amorphous Si₃N₄ with surface densities of 4.3 NH₂ and 4.3 NH per nm², reaction N-H* + MoO2Cl2 → N-MoO2Cl* + HCl at a full inhibitor layer of dichlorodimethylsilane (bound by SiMe2Cl2 + H* → SiC2H6Cl* + HCl; 2.6 per nm²), 1.16 nm² cell, gas at 10 Pa by transition-state theory on rev-vdW-DF2//r²SCAN+rVV10 (remark: not checked against measurements; its edge-sharing tetrahedra may be unusually reactive; one patch of a glass that a learned potential made; the slab has a lower form; with estimated vibrations) => Arrhenius activation energy of the reaction from the adsorbed state at 400 °C 1.23 eV, log10 of the surface reaction rate constant relative to the adsorbed state, k in s⁻¹, T = 400 °C 4.0, decadic logarithm of the reverse reaction rate constant, k in s⁻¹, at 400 °C 9.7, log10 of the reaction probability at 400 °C -10.8
amorphous Al₂O₃ with 7.2×10¹⁴ OH/cm², reaction C2H5S* + H2 → EtSH + H* at a full inhibitor layer of ethanethiol (bound by EtSH + OH* → C2H5S* + H2O; 4.5 per nm²), 1.11 nm² cell, gas at 10 Pa by transition-state theory on r²SCAN+rVV10 (remark: this method missed its lab check on layers' densities and losses; an approximate top, which may be no true saddle; one patch of a glass that a learned potential made; the slab has a lower form) => Arrhenius activation energy of the reaction from the adsorbed state at 250 °C 1.40 eV, lg(A/s⁻¹) for the forward reaction of the adsorbed reactant, T = 250 °C 10.0, log10 of the surface reaction rate constant relative to the adsorbed state, k in s⁻¹, T = 250 °C -3.5, decadic logarithm of the reverse reaction rate constant, k in s⁻¹, at 250 °C 5.1, log10 of the reaction probability at 250 °C -16.7
amorphous SiO2 with 4.1 OH per nm², reaction O-H* + GeH4 → O-GeH3* + H2, 1.45 nm² cell, gas at 10 Pa by transition-state theory on ωB97M-V//r²SCAN+rVV10 (remark: r2SCAN+rVV10 missed its lab check on sticking probabilities; one patch of a glass that a learned potential made; the adsorbed and transition states count from slightly different forms of the surface; the slab has a lower form) => Arrhenius activation energy of the reaction from the adsorbed state at 250 °C 1.75 eV, log10 of the surface reaction rate constant relative to the adsorbed state, k in s⁻¹, T = 250 °C -5.6
Mo(110) (clean surface), reaction [C4H9S]* + HfCl4 → Cl* + [C4H9S]HfCl3 at a full inhibitor layer of butanethiol (bound by BuSH → C4H9S* + ½ H2; 5.9 per nm²), 1.54 nm² cell, gas at 10 Pa by transition-state theory on r²SCAN+rVV10 (remark: not checked against measurements; from a constrained structure, not a true saddle; the top may be a constrained point on the way into the layer; with estimated vibrations) => Arrhenius activation energy of the reaction from the adsorbed state at 250 °C 3.07 eV, lg(A/s⁻¹) for the forward reaction of the adsorbed reactant, T = 250 °C 12.1, log10 of the surface reaction rate constant relative to the adsorbed state, k in s⁻¹, T = 250 °C -17.5, log10 of the reaction probability at 250 °C -31.7
hydroxylated m-ZrO₂(-111) slab carrying 4.5 bridging OH per nm², reaction O-H* + Mo(PhEt)2 → O-Mo(PhEt)(PhEt·H)* (Mo(PhEt)2 = bis(ethylbenzene)molybdenum), 1.33 nm² cell, gas at 10 Pa by transition-state theory on r²SCAN+rVV10 (remark: this method missed its lab check on sticking probabilities; a lower path may exist; with estimated vibrations) => Arrhenius activation energy of the reaction from the adsorbed state at 250 °C 1.31 eV, lg(A/s⁻¹) for the forward reaction of the adsorbed reactant, T = 250 °C 13.1, log10 of the surface reaction rate constant relative to the adsorbed state, k in s⁻¹, T = 250 °C 0.5, decadic logarithm of the reverse reaction rate constant, k in s⁻¹, at 250 °C 6.1, base-10 logarithm of the per-site forward rate in s⁻¹ at 250 °C, assuming no reverse reaction -3.6
Ru(0001) (clean surface), reaction Hf(OiPr)4 → C12H27HfO4* + H* (by C-H scission; Hf(OiPr)4 = tetraisopropoxohafnium), 1.57 nm² cell, gas at 10 Pa by transition-state theory on r²SCAN+rVV10 (remark: this method missed its lab check on sticking probabilities; with estimated vibrations) => Arrhenius activation energy of the reaction from the adsorbed state at 250 °C 0.61 eV, lg(A/s⁻¹) for the forward reaction of the adsorbed reactant, T = 250 °C 13.8, log10 of the surface reaction rate constant relative to the adsorbed state, k in s⁻¹, T = 250 °C 7.9, decadic logarithm of the reverse reaction rate constant, k in s⁻¹, at 250 °C 4.9, log10 of the reaction probability at 250 °C 0.0
TiN (100), bare, reaction Hf(NMe2)4 → C8H23HfN4* + H* (by C-H scission, on the surface's metal atoms; Hf(NMe2)4 = tetrakis(dimethylamido)hafnium) at a full inhibitor layer of butanal (bound by butanal → C4H7O* + ½ H2; 5.6 per nm²), less one molecule per cell,, 1.78 nm² cell, gas at 10 Pa by transition-state theory on rev-vdW-DF2//r²SCAN+rVV10 (remark: not checked against measurements; a higher saddle may lie on the way; an unconfirmed saddle; with estimated vibrations) => Arrhenius activation energy of the reaction from the adsorbed state at 250 °C 2.49 eV, log10 of the surface reaction rate constant relative to the adsorbed state, k in s⁻¹, T = 250 °C -16.2, log10 of the reaction probability at 250 °C -30.3
W(110) (clean surface), reaction nPrCOOH → C4H7O* + O* + H* (in which further bonds part too; nPrCOOH = butanoic acid), 1.13 nm² cell, gas at 10 Pa by transition-state theory on optB88-vdW//r²SCAN+rVV10 (remark: r2SCAN+rVV10 missed its lab check on sticking probabilities; the adsorbed molecule has a nearly broken bond; with estimated vibrations) => Arrhenius activation energy of the reaction from the adsorbed state at 250 °C 0.52 eV, log10 of the surface reaction rate constant relative to the adsorbed state, k in s⁻¹, T = 250 °C 8.3
Cu(111) (clean surface), reaction [C4H9S]* + MoCl5 → Cl* + [C4H9S]MoCl4 at a full inhibitor layer of butanethiol (bound by BuSH → C4H9S* + ½ H2; 6.1 per nm²), less one molecule per cell,, 1.48 nm² cell, gas at 10 Pa by transition-state theory on r²SCAN+rVV10 (remark: not checked against measurements; each molecule is taken to wait as the bound ion; from a constrained structure, not a true saddle; the adsorbed precursor is ionized, so this holds only at about one per cell; the top may be a constrained point on the way into the layer; with estimated vibrations) => Arrhenius activation energy of the reaction from the adsorbed state at 400 °C 0.30 eV, lg(A/s⁻¹) for the forward reaction of the adsorbed reactant, T = 400 °C 12.2, log10 of the surface reaction rate constant relative to the adsorbed state, k in s⁻¹, T = 400 °C 9.9
amorphous TiO2 with 4.1 OH per nm², reaction O-H* + Ru(cymene)(chd) → O-Ru(cymene)(chd·H)* (Ru(cymene)(chd) = (1,3-cyclohexadiene)(p-cymene)ruthenium), 1.46 nm² cell, gas at 10 Pa by transition-state theory on rev-vdW-DF2//r²SCAN+rVV10 (remark: this method missed its lab check on sticking probabilities; a lower path may exist; one patch of a glass that a learned potential made) => Arrhenius activation energy of the reaction from the adsorbed state at 250 °C 0.33 eV, log10 of the surface reaction rate constant relative to the adsorbed state, k in s⁻¹, T = 250 °C 8.5, decadic logarithm of the reverse reaction rate constant, k in s⁻¹, at 250 °C 6.3, base-10 logarithm of the per-site forward rate in s⁻¹ at 250 °C, assuming no reverse reaction 3.5
non-crystalline RuO₂ skin on Ru(0001) carrying 3.8 OH groups per nm² (native oxide of ruthenium, modelled), reaction [C6H6N]* + Ru(tmm)(CO)3 → [C6H6N]Ru(tmm)(CO)2* + CO (Ru(tmm)(CO)3 = tricarbonyl(trimethylenemethane)ruthenium) at a full inhibitor layer of aniline (bound by aniline + OH* → C6H6N* + H2O; 3.8 per nm²), 1.57 nm² cell, gas at 10 Pa by transition-state theory on optB88-vdW//r²SCAN+rVV10 (remark: not checked against measurements; from a constrained structure, not a true saddle; its electronic state is in doubt; one patch of a glass that a learned potential made; with estimated vibrations) => Arrhenius activation energy of the reaction from the adsorbed state at 250 °C 3.45 eV, log10 of the surface reaction rate constant relative to the adsorbed state, k in s⁻¹, T = 250 °C -20.8, log10 of the reaction probability at 250 °C -33.2
amorphous HfO₂ with 6.7×10¹⁴ OH/cm², reaction [C4H9O3P]H* + Hf(OtBu)4 → [C4H9O3P]Hf(OtBu)3* + tBuOH (Hf(OtBu)4 = tetrakis(tert-butoxo)hafnium) at a full inhibitor layer of butylphosphonic acid (bound by BuPO3H2 + OH* → PC4H10O3* + H2O; 3.3 per nm²), less one molecule per cell,, 1.19 nm² cell, gas at 10 Pa by transition-state theory on rev-vdW-DF2//r²SCAN+rVV10 (remark: not checked against measurements; crowded by its periodic images; one patch of a glass that a learned potential made; with estimated vibrations) => Arrhenius activation energy of the reaction from the adsorbed state at 250 °C 0.86 eV, log10 of the surface reaction rate constant relative to the adsorbed state, k in s⁻¹, T = 250 °C 2.4
fully OH-covered 4H-SiC(0001) with one OH on each top Si site, reaction O-H* + MoCl5 → O-MoCl4* + HCl, 0.98 nm² cell, gas at 10 Pa by transition-state theory on r²SCAN+rVV10 (remark: this method missed its lab check on sticking probabilities; a higher saddle may lie on the way; on the hexagonally stacked one of this polytype's two terraces) => Arrhenius activation energy of the reaction from the adsorbed state at 250 °C 0.60 eV, lg(A/s⁻¹) for the forward reaction of the adsorbed reactant, T = 250 °C 10.5, log10 of the surface reaction rate constant relative to the adsorbed state, k in s⁻¹, T = 250 °C 4.7, decadic logarithm of the reverse reaction rate constant, k in s⁻¹, at 250 °C 3.6, log10 of the reaction probability at 250 °C -8.4
Si(100)-(2×1), with one H on each dimer atom, reaction Si-H* + Ru(C6H6)(chd) → Si-Ru(C6H6)(chd·H)* (Ru(C6H6)(chd) = (benzene)(1,3-cyclohexadiene)ruthenium), 1.18 nm² cell, gas at 10 Pa by transition-state theory on rev-vdW-DF2//r²SCAN+rVV10 (remark: this method missed its lab check on sticking probabilities; a lower path may exist; with estimated vibrations) => Arrhenius activation energy of the reaction from the adsorbed state at 250 °C 1.35 eV, log10 of the surface reaction rate constant relative to the adsorbed state, k in s⁻¹, T = 250 °C -0.6, decadic logarithm of the reverse reaction rate constant, k in s⁻¹, at 250 °C 1.7, base-10 logarithm of the per-site forward rate in s⁻¹ at 250 °C, assuming no reverse reaction -9.4
Co(0001) (clean surface), reaction Hf(NMe2)4 → C8H23HfN4* + H* (by C-H scission; Hf(NMe2)4 = tetrakis(dimethylamido)hafnium) at a full inhibitor layer of acetylacetone (enol) (bound by Hacac → C5H7O2* + ½ H2; 2.7 per nm²), less one molecule per cell,, 1.47 nm² cell, gas at 10 Pa by transition-state theory on r²SCAN+rVV10 (remark: not checked against measurements; with estimated vibrations) => Arrhenius activation energy of the reaction from the adsorbed state at 250 °C 0.52 eV, lg(A/s⁻¹) for the forward reaction of the adsorbed reactant, T = 250 °C 13.1, log10 of the surface reaction rate constant relative to the adsorbed state, k in s⁻¹, T = 250 °C 8.1, decadic logarithm of the reverse reaction rate constant, k in s⁻¹, at 250 °C 6.2, log10 of the reaction probability at 250 °C -8.3